Simulation summary

At the DSH level, Zn2Hg2CdS5 (space group R3m) shows a calculated band gap of 1.82 eV.
According to GW (G0W0 from PBE), CdPb4S5 (space group R-3m) (at the lattice parameters of Pb4CdSe5) has a calculated band gap of 0.99 eV.
According to DFT-HSE06, SnThRb2S4 (space group P2/m) has a calculated band gap of 2.04 eV.
At the DFT-HSE06 level, AuKO2 (space group Cmcm) shows a calculated band gap of 3.18 eV.
According to DFT-r2SCAN, Mo3Si2 (space group P4/mbm) (on the lattice of Nb3Si2) has a calculated band gap of 0.00 eV.
According to DFT-r2SCAN, VCa2N3 (space group C2/c) has a calculated band gap of 0.76 eV.
According to r2SCANh+SOC, GaAlTe3 (space group Cc) has a calculated band gap of 1.51 eV.
At the LDA (VWN) level, SiN2 (space group Pa-3) (+1.5% uniaxial strain along [110]) shows a calculated band gap of 4.94 eV.
At the DFT-HSE06 level, NiBa2SeO6 (space group Fm-3m) (remark: not the ground state; doubtful) shows a calculated band gap of 2.11 eV.
According to optPBE-vdW, Nb6PdAu (space group Pm-3) has a calculated band gap of 0.00 eV.
At the evGW0@r2SCAN level, ZnCdMg2Te4 (space group Pmm2) shows a calculated band gap of 2.81 eV.
At the DFT-r2SCAN level, KIF2 (space group P63/mmc) (+3% biaxial strain in (10-10), no Poisson relaxation) shows a calculated band gap of 2.14 eV.
At the GLLB-SC level, NaSe (space group P63/mmc) shows a calculated band gap of 1.52 eV.
According to optB86b-vdW, Ag2Rh3Sb (space group P-3m1) ((0001) biaxial strain, ε = -1.2%) has a calculated band gap of 0.00 eV.
At the DFT-HSE06 level, PbV5 (space group Cmmm) shows a calculated band gap of 0.00 eV.
At the r2SCAN+D4 level, GaAuSe2O8 (space group C2/m) shows a calculated band gap of 1.53 eV.